DFT results

Formula, Symmetry, System, Theory, Average volume per atom [Å^3/atom]
Hf3ZrN4, Imm2, -2% uniaxial strain along [010], r2SCAN, 11.5